Calculated properties

* amorphous-phase MgSiO3, one Kr atom, at one cell's lowest site, centred 2.23 Å from the nearest atom of the undisturbed glass, closest contact Kr to O 2.92 Å: PBE0-D3(BJ) on r²SCAN+rVV10 geometries (remark: not checked against measurements; a learned potential made the glass; bonds of the glass change) solution energy (relative to the free gas, negative if bound) 0.32 eV
* MoSi2 (space group I4/mmm), chromium replacing molybdenum (Cr_Mo), rich limits set by the pure elements or spontaneous vacancies, ignoring other compounds: PBEsol on r²SCAN geometries (remark: not checked against measurements; may not be converged with the cell's size) solution energy of Cr under Mo-rich conditions, relative to bulk Cr 0.63 eV, solution energy of Cr under Si-rich conditions, relative to bulk Cr -1.18 eV
* TiAlN2 (space group I41/amd), interstitial V, an ordered alloy: RPBE on r²SCAN geometries (remark: not checked against measurements; a lower, disordered structure isn't counted; it pushes an atom of Al off its site) heat of solution of V from bulk vanadium 7.77 eV
* RuSi (space group Pm-3m), calcium replacing ruthenium (Ca_Ru), rich limits set by the pure elements or spontaneous vacancies, ignoring other compounds: r2SCAN (remark: not checked against measurements; may not be converged with the cell's size) solution energy of Ca under Ru-rich conditions, relative to bulk Ca 3.51 eV, solution energy of Ca under Si-rich conditions, relative to bulk Ca 3.24 eV
* MoP (space group P-6m2), V_P–C complex, C next to 6 Mo, including the vacancy's formation, C taken from CH4 with release of H2, removed P referred to the pure element: r2SCAN (remark: not checked against measurements) heat of solution without zero-point correction 3.68 eV, dissolution energy including zero-point vibrational energy 3.09 eV
* an extra Y atom in amorphous Zr41Si11N48, relaxed from the largest voids, mean over sites: r2SCAN (remark: not checked against measurements; a learned potential made the glass; an estimate, as the glass settled further at some sites) insertion energy relative to bulk Y -0.99 eV
* amorphous-phase In2O3, one H2 molecule, at one cell's lowest site, centred 2.22 Å from the nearest atom of the undisturbed glass, closest contact H to O 2.10 Å: r²SCAN+rVV10 (remark: not checked against measurements; a learned potential made the glass; for the intact gas, which may also react with the glass) solution energy (relative to the free gas, negative if bound) 0.54 eV, ZPE correction to E_sol 0.17 eV
* amorphous-phase Al3O3N, one Ne atom, at one cell's lowest site, centred 2.2 Å from the nearest atom of the undisturbed glass, closest contact Ne to O 2.36 Å: r²SCAN on r²SCAN+rVV10 geometries (remark: not checked against measurements; a learned potential made the glass) solution energy (relative to the free gas, negative if bound) 0.70 eV
* Ti3SiC2 (space group P63/mmc), Bi on C's site: optB86b-vdW on r²SCAN geometries (remark: not checked against measurements) solution energy of Bi relative to bulk Bi and diamond 8.27 eV
* RhSi (space group Pnma), Au on Rh's site: PBEsol on r²SCAN geometries (remark: not checked against measurements) Au impurity formation energy, referenced to bulk Au and bulk Rh 1.71 eV
* amorphous silicon nitride with excess silicon and 13 at.% incorporated H (SiN:H, simulated as Si52N56H16), one H2 molecule, at one cell's lowest site, centred 2.18 Å from the nearest atom of the undisturbed glass, closest contact H to H 2.05 Å: PBE0-D3(BJ) on r²SCAN+rVV10 geometries (remark: not checked against measurements; the glass is a bond-switching model) solution energy (relative to the free gas, negative if bound) -0.15 eV
* RuTi (space group Pm-3m), V_Ru–C complex, C next to 1 Ru and 4 Ti, including the vacancy's formation, C taken from CH4 with release of H2, removed Ru referred to the pure element: r2SCAN (remark: not checked against measurements) heat of solution without zero-point correction 4.69 eV, dissolution energy including zero-point vibrational energy 4.13 eV
* NbSi2 (space group P6_222), potassium replacing silicon (K_Si): PBEsol on r²SCAN geometries (remark: not checked against measurements) K impurity formation energy, referenced to bulk K and bulk Si 6.38 eV
* Ti5Si3 (space group P6_3/mcm), hydrogen in an interstitial position (H_i), most stable site, H next to 6 Ti, H taken from H2 gas: PBEsol on rescaled r²SCAN geometries (remark: not checked against measurements) heat of solution without zero-point correction -0.75 eV, dissolution energy with r2SCAN zero-point correction -0.75 eV
* RhAl (space group Pm-3m), osmium replacing rhodium (Os_Rh), rich limits set by the pure elements or spontaneous vacancies, ignoring other compounds: optB86b-vdW on r²SCAN geometries (remark: not checked against measurements) solution energy of Os under Rh-rich conditions, relative to bulk Os 0.87 eV, solution energy of Os under Al-rich conditions, relative to bulk Os -0.86 eV
* Ni3Si (space group Pm-3m), Hf on Si's site, rich limits set by the pure elements or spontaneous vacancies, ignoring other compounds: RPBE on r²SCAN geometries (remark: not checked against measurements) solution energy of Hf under Ni-rich conditions, relative to bulk Hf -1.30 eV, solution energy of Hf under Si-rich conditions, relative to bulk Hf 0.40 eV
* ZrN (space group Fm-3m), hafnium replacing zirconium (Hf_Zr): PBEsol on r²SCAN geometries (remark: not checked against measurements) Hf impurity formation energy, referenced to bulk Hf and bulk Zr 0.09 eV
* added rhodium atom in borosilicate glass with B:Si = 4:15, charge -1, Fermi level at mid-gap, mean over cells' lowest sites: r²SCAN+rVV10 on r²SCAN geometries (remark: not checked against measurements; the glass is a bond-switching model) insertion energy relative to bulk Rh 5.02 eV, formation energy with μ_Rh set to the energy of an isolated Rh atom -0.76 eV
* Mo2C (space group Pbcn), yttrium replacing molybdenum (Y_Mo): optB86b-vdW on r²SCAN geometries (remark: not checked against measurements) Y impurity formation energy, referenced to bulk Y and bulk Mo 0.55 eV
* an extra Ge atom in amorphous Zr2Al2O7, charge 0, mean over cells' lowest sites: r2SCAN (remark: not checked against measurements; a learned potential made the glass) insertion energy relative to bulk Ge 3.12 eV, formation energy with μ_Ge set to the energy of an isolated Ge atom -0.75 eV
* amorphous TiO2, one triplet O2 molecule, at one cell's lowest site, centred 2.29 Å from the nearest atom of the undisturbed glass, closest contact O to O 2.48 Å: PBE0-D3(BJ) on r²SCAN+rVV10 geometries (remark: not checked against measurements; a learned potential made the glass; bonds of the glass change; the search can miss sites where the gas takes an electron or reacts) solution energy (relative to the free gas, negative if bound) 1.25 eV
* Ru2Al3 (space group I4/mmm), Ta on Al's site, the lowest of the inequivalent sites: optB86b-vdW on r²SCAN geometries (remark: not checked against measurements) Ta impurity formation energy, referenced to bulk Ta and bulk Al -0.14 eV
* V (space group Im-3m), B–vacancy complex, B next to 14 V, including the vacancy's formation, B taken from α-rhombohedral B: r2SCAN (remark: not checked against measurements; run without spin, though r2SCAN would give the crystal moments) heat of solution without zero-point correction 0.32 eV
* WC (space group P-6m2), sulfur in an interstitial position (S_i), most stable site, S taken from S2 gas: RPBE on rescaled r²SCAN geometries (remark: not checked against measurements) heat of solution without zero-point correction 5.44 eV, dissolution energy with r2SCAN zero-point correction 5.51 eV